DFT results

* monoclinic Au$_3$Cu$_5$O$_4$ (space group C2): GGA-PBEsol mean atomic volume 14.2 Å3/atom